First-principles data

ωB97M(2)//PBE0-D3(BJ) gives the gas-phase reaction ZnH(NEt2) → ZnH2 + EtN=CHMe (remark: not checked against measurements) an enthalpy of reaction at 298 K of 102.5 kJ mol⁻¹.

ωB97X-D3(BJ) predicts that gaseous GaOBr⁻ (doublet, anion of: bromooxogallium) has a Hirshfeld charge of the gallium atom of 0.08 e, a Hirshfeld charge of the oxygen atom of -0.65 e, a Hirshfeld charge of the bromine atom of -0.43 e, a Hirshfeld spin population on the Ga atom of 0.55, a Hirshfeld spin population on the O atom of 0.29 and a Hirshfeld spin population on the Br atom of 0.15.

rev-vdW-DF2 predicts that an adsorbed H atom on the Si-terminated CoSi2(111) surface precovered with 6.3 CH2CHCH2/nm² (simulation cell of 1.12 nm² in the surface plane) (remark: the surface itself rearranges; the search may have missed a lower arrangement of the layer) has a net charge of the adsorbed species by Bader analysis of -0.17 e, a work function change upon adsorption, ΔΦ of -0.03 eV and an upper end of the adsorbate's harmonic vibrational spectrum of 1995 cm-1.

r2SCAN+rVV10 predicts that Ni-substituted polar orthorhombic Hf0.5Zr0.5O2 with Ni on 9.38% of cation sites and 4.69% of the O sites vacant to compensate it (stress-free, Zr15Hf14Ni3O61 SQS supercell, one configuration) has a mass density of 7.843 g cm⁻³ and an effective phonon frequency of the polar modes of 299 cm-1.

scalar-relativistic r2SCAN predicts that a pair of neutral Br and Rh atoms in vacuum (spin-polarized (unrestricted), lowest state found) (remark: the basis may hold a barely bound electron too tightly; spin-contaminated, so the true ground state's may differ) has a net unpaired electron count at an internuclear distance of 0.35 Å of 0.00.

harmonic transition-state theory on optB88-vdW//rev-vdW-DF2 gives the reaction Al(acac)* → Al* + acac* on Mo(321) (acac: acetylacetonate) (remark: the same calculation in rev-vdW-DF2 missed its lab check on barriers; the saddle has no imaginary mode on a rigid slab; DFT didn't follow the whole path) a log10(k1/s⁻¹), forward step, T = 200 °C of 2.6, a log10(k1/s⁻¹), forward step, T = 300 °C of 4.3, a log10(k1/s⁻¹), forward step, T = 400 °C of 5.5 and a log10(k_rev/s⁻¹) at 300 °C, per site at unit coverages of 4.2.

r2SCAN predicts that N_C at the (111) CTB in C (carbon) (Fd-3m) (in the q = +1 charge state) (remark: not checked against measurements) has a segregation energy at the site closest to the fault plane (negative = bound) of 0.004 eV and a minimum segregation energy among sites near the fault, negative if attractive of -0.004 eV.

r2SCAN predicts that a Ga atom (neighbours O at 1.92, 1.97, 1.97, 2.00, 2.01 and 2.12 Å; nearest metal Ga at 2.89 Å; 3.63 Å from the defect) at interstitial H (charge +1; as a hydroxyl; nearest metals Ga at 2.4 Å, Ga at 2.5 Å, Ga at 2.8 Å, Ga at 3.3 Å and Ga at 3.3 Å) in non-crystalline Ga2O3 (remark: such values missed their lab check; a learned potential made the glass; includes a lasting rearrangement of the glass) has a ⁷¹Ga quadrupole coupling constant (C_Q) of -11.0 MHz and an EFG asymmetry parameter η of 0.55.

ωB97M-V//ωB97X-D3(BJ) gives gaseous HfCp (name: (cyclopentadienyl)hafnium) (remark: spin-contaminated) a Hf 5d contribution to the orbital from which the electron is removed in vertical ionisation of 70 %, a Hf 6s contribution to the orbital from which the electron is removed in vertical ionisation of 14 %, a C 2p contribution to the orbital from which the electron is removed in vertical ionisation of 8 %, a share of the vertical-ionization hole orbital not accounted for by the isolated atoms' occupied shells of 7 % and a r_rms of the orbital vacated on vertical ionisation of 1.6 Å.

LAK on r2SCAN geometries gives an O atom (neighbours Ga at 1.83 Å (which has 4 O), Ga at 1.87 Å (4 O), Ga at 2.02 Å (6 O); 3.39 Å from the defect) at an O vacancy (charge +2; the missing O was bonded to 1 In and 2 Ga; nearest metals Ga at 2.6 Å, In at 2.7 Å, Ga at 3.1 Å, Ga at 3.3 Å and Zn at 3.4 Å) in amorphous In-Ga-Zn-O (In:Ga:Zn = 1:4:1) (remark: such values missed their lab check; a learned potential made the glass; includes a lasting rearrangement of the glass; the sign means little, as η is near 1) a C_Q (e²qQ/h) of ¹⁷O of -3.19 MHz and an EFG asymmetry parameter η of 0.92.

r2SCAN+rVV10 predicts that the reaction Si-O + CH3OH → Si-OCH3 + H-O of one molecule with one Si-O bond in glassy SiO2 (at one 1.62 Å bond picked for a low product, with the attacked Si bonded to 4 O, and the leaving O to 2 Si at an angle of 143° to the bond, before the molecule comes) (remark: a learned potential made the glass) has a q_Bader(attacked Si) of 3.26 e and a Bader charge on the leaving O atom of -1.62 e.

rev-vdW-DF2 gives the Si2H6* + Cl* -> SiH3SiH2* + HCl* step on the Si-terminated TaSi2(10-12) slab (remark: a lower path, on which other bonds change too, may exist) a silicon-hydrogen distance in the activated complex (bond being broken) of 2.10 Å, a H-Cl bond length in the transition state (forming bond) of 1.61 Å, a magnitude of the imaginary frequency at the transition state in the rigid-slab approximation of 940 cm-1, a total net Bader charge of the adsorbed species in the TS geometry of -0.72 e and a ZPE difference between transition state and initial state of -0.13 eV.

r2SCAN predicts that H_i defect in amorphous In-Ga oxide, cation ratio In:Ga = 1:2 (charge: -1, H–Ga bond: 1.69 Å, H–In bond: 1.91 Å, nearest O to H: 2.41 Å) (remark: a learned potential made the glass; this method's wavenumbers just missed their lab check) has a highest hydrogen mode frequency, harmonic of 1667 cm-1 and a Bader charge of the hydrogen atom of -0.47 e.

transition-state theory on optB88-vdW//r2SCAN+rVV10 predicts that tetrakis(dimethylamido)hafnium adsorbed on a full inhibitor layer of hexanethiol (bound by HexSH → C6H13S* + ½ H2; 6.1 per nm²) on clean W(110) (cell footprint 1.48 nm², gas pressure set to 10 Pa) (remark: not checked against measurements; with estimated vibrations) has a log₁₀ of the equilibrium fractional surface coverage of the undissociated molecule at 250 °C, reactions excluded of -10.6.

PBEsol ΔSCF on r2SCAN+rVV10 geometries gives a C atom (in CH3; bonded to 3 H, and to Si of the surface) of reacted SiMe3(NMe2) (split into C4H11NSi (on N and Si), H (on N) and CH3 (on Si)) on β-Si3N4 (0001) surface without adsorbates (areal coverage of 0.67 per square nanometer) (remark: not checked against measurements; the surface is metastable, as it has a lower form; other products may be lower) a C 1s BE shift referenced to C attached to 3 H and one Si in TMSDMA vapor of -0.47 eV.

DD-r2SCAN gives V_O in cubic scandium(III) oxide (Ia-3) (minimum-energy configuration at every charge state) (remark: not checked against measurements) a relaxation volume ΔV_rel of the +1 charge state, Fermi energy at the valence band edge of 0.6 Å3 and a relaxation volume in charge state +1 with the Fermi level at the conduction band minimum of 1.9 Å3.

rev-vdW-DF2 predicts that the surface dissociation step SiCl2F2* + * → SiClF2* + Cl* on Co/Si-terminated CoSi(100) (remark: this method missed its lab check; an adsorbed state has a lower form, perhaps behind a barrier; DFT didn't follow the whole path) has an Ea from the adsorbed reactant of 0.30 eV.

transition-state theory with Eckart tunneling on r2SCAN-D4//ωB97X-D3(BJ) predicts that the metathesis reaction NbBr5(g) + SiH3N(CH3)2(g) → Nb(N(CH3)2)Br4(g) + SiH3Br(g) (remark: not checked against measurements) has a log₁₀ of the second-order rate constant (cm³ molecule⁻¹ s⁻¹) in the infinite-pressure limit at 100 °C of -22.2, a log₁₀ of the second-order rate constant (cm³ molecule⁻¹ s⁻¹) in the infinite-pressure limit at 200 °C of -21.0, a log₁₀ of the second-order rate constant (cm³ molecule⁻¹ s⁻¹) in the infinite-pressure limit at 300 °C of -20.1 and a log₁₀ of the second-order rate constant (cm³ molecule⁻¹ s⁻¹) in the infinite-pressure limit at 400 °C of -19.5.

r2SCAN + T-matrix and Boltzmann transport predicts that Sb_B in BN (boron nitride) (F-43m) (q = +1, 1 unpaired spin, defect density 1e20 cm⁻³, without phonon-carrier scattering) (remark: this method missed its lab check on dopants that give free carriers; the defect's scattering is probably a little low; leaves out scattering by the defect's spin or reorientation) has a LTC at room temperature with the defect modelled solely by changes in interatomic force constants of 365 W m⁻¹ K⁻¹.

scalar-relativistic Hartree-Fock predicts that an isolated pair of neutral H and Ir atoms (lowest electronic state found, relative to the separate atoms) (remark: not checked against measurements) has a pair potential V(r) at r = 0.3 Å of 514.1 eV, a pair potential V(r) at r = 0.35 Å of 354.5 eV and a pair potential V(r) at r = 0.4 Å of 251.6 eV.

transition-state theory on RPBE//r2SCAN+rVV10 predicts that the etch step (*Si)2(*SiH)SiBr + HF(g) → (*Si)2SiBrF + *SiH2 (HF breaking the Si-Si dimer bond) on Si(100)(2×1) with two H atoms per dimer (one on each Si) (periodic slab with a lateral area of 1.18 nm²) (remark: r2SCAN+rVV10 missed its lab check on barriers) has a base-10 logarithm of the reaction rate in s⁻¹ per unoccupied site, starting from the gaseous reactant at 1 Torr and 25 °C of -26.0, a base-10 logarithm of the reaction rate in s⁻¹ per unoccupied site, starting from the gaseous reactant at 1 Torr and 250 °C of -13.5 and a base-10 logarithm of the reaction rate in s⁻¹ per unoccupied site, starting from the gaseous reactant at 1 Torr and 600 °C of -6.7.

harmonic transition-state theory on r2SCAN+rVV10//rev-vdW-DF2 predicts that dissociation of adsorbed SiH3OC(CF3)(CHC(CF3)(O)) into adsorbed SiH2OC(CF3)(CHC(CF3)(O)) and an adsorbed H atom on the (111) surface of Ir (remark: the same calculation in rev-vdW-DF2 missed its lab check on barriers; the path may rise further; it probably has a faster way to split; only an estimate, as no saddle converged) has a log10(k1/s⁻¹), forward step, T = 200 °C of 12.2, a log10(k1/s⁻¹), forward step, T = 300 °C of 12.3, a log10(k1/s⁻¹), forward step, T = 400 °C of 12.4 and a log10 of the reaction probability per gas-surface collision at 300 °C of -2.9.

ωB97M-V/SMD//B3LYP-D4 gives boron–fluorine bond rupture by water in [B(OH)2F–F]⁻(aq) (3 further explicit waters, in pure water, dissociative path) (remark: this method missed its lab check) a ΔG‡(25 °C, largest rise from reactants or any earlier minimum) of 58.0 kJ mol⁻¹ and a log10 of the pseudo-first-order Eyring rate constant per bond in s⁻¹ at 25 °C in pure water of 2.6.

CCSD(T)//ωB97X-D3(BJ) gives the gas-phase dissociative electron attachment e⁻ + SbF2Br → SbFBr + F⁻ (remark: not checked against measurements) a thermochemical reaction threshold ΔE(0 K) of 1.48 eV.

r2SCAN predicts that a Ga atom (bonded to 4 O and 1 H; to 4 O without the defect; 1.80 Å from the defect) at interstitial H (charge -1; as H on metal; nearest metals Zn at 1.7 Å, Ga at 1.8 Å, Zn at 2.2 Å, Ga at 2.9 Å and Ga at 3.1 Å) in amorphous InGaZnO4 of low density (5.53 g/cm³) (remark: not checked against measurements; a learned potential made the glass; usually not the lowest form at this charge; without the cell's charged background, about 0.2 eV higher per unit of positive charge; with the core hole its sign may differ) has an initial-state Ga 1s core-level binding energy shift relative to the Ga average in the defect-free film of -0.08 eV and a Ga 1s binding energy shift in the initial-state approximation, relative to the same atom without the defect of -0.03 eV.

B2GP-PLYP-D3(BJ)//ωB97X-D3(BJ) predicts that electron-impact cracking of Mo(CO)2(N2) gas to Mo(CO)(N2)⁺ + CO + 2e⁻ (remark: not checked against measurements) has a thermochemical reaction threshold ΔE(0 K) of 8.98 eV.

r2SCAN + one-dimensional multiphonon theory with HSE06 coupling predicts that a vacancy of La in hexagonal La2O3 (P-3m1) (net spin 0 μB at charge -1 and 1 μB at charge -2, in a metastable form at charge -2) (remark: one charge is never the lowest (negative U); the carrier changes its orbital on the way; one vibration describes it poorly; from an extrapolated curve; such values missed their lab check badly, and real capture can be far faster) has an electron-capture cross section of the -1 charge state at room temperature, direct multiphonon process of 1.8e-16 cm².

rev-vdW-DF2 gives the Co(0001) surface with an ethylcyclopentadienyl adlayer (simulation cell of 0.85 nm² in the surface plane) a WF at 4.7 per nm² of 3.81 eV and an average QTAIM (Bader) charge per adsorbate at 4.7 nm⁻² of -0.47 e.

PBEsol gives layered perovskite Sr3Ti2O7 (Ruddlesden-Popper type) with Hf occupying 2 of the Ti sites in every 2 formula units (lowest arrangement found, stress-free, space group Cc) (remark: not checked against measurements) a lowest optical phonon frequency ω(Γ) for the 24-atom cell with no LO-TO correction of 69 cm-1 and a frequency of the hardest optical Γ mode in the 24-atom cell with no LO-TO correction of 835 cm-1.

RPBE//rev-vdW-DF2 predicts that the TaI adsorbate on an ε-TaN(10-11) slab with N termination (remark: the same calculation in rev-vdW-DF2 missed its lab check) has a formation energy referenced to solid Ta and gas-phase HI and H2 of -1.03 eV.

ωB97X-D3(BJ) predicts that an intermediate in the gas-phase exchange of ligands between AlF3 and AlCl3 to give AlClF2 and AlCl2F (spin multiplicity 1, containing both the breaking and the forming bonds) has an Al-F bond length (bond that breaks during the reaction) of 1.79 Å, a Mayer bond order of the reaction's scissile Al–F bond of 0.62, an Al-Cl bond length (bond that breaks during the reaction) of 2.27 Å, a Mayer bond order of the reaction's scissile Al–Cl bond of 0.69, a d(Al–Cl) for the bond formed by the reaction of 2.24 Å and a Mayer bond order of the Al–Cl bond formed in the reaction of 0.71.

transition-state theory on r2SCAN+rVV10 (no better than guessing on published processes) predicts that the initial uptake of tetrakis(ethylmethylamido)hafnium after the inhibitor (dimethylamino)trimethylsilane (100 Pa; a full layer wherever it stays) on pristine W(110) compared with an amorphous Si3N4 surface carrying 4.3 NH2 and 4.3 NH groups per nm² (partial pressure of the precursor: 10 Pa) (remark: this method missed its lab check on sticking probabilities; first steps on ideal surfaces, not a film's selectivity; one patch of a glass that a learned potential made; the slab has a lower form; this approach missed its lab check on selectivity; uptake on W(110) may be too high) has a log10 of the uptake rate ratio of W(110) to Si3N4 at 150 °C of -16.4, a log10 of the uptake rate ratio of W(110) to Si3N4 at 250 °C of -14.0 and a log10 of the uptake rate ratio of W(110) to Si3N4 at 350 °C of -12.1.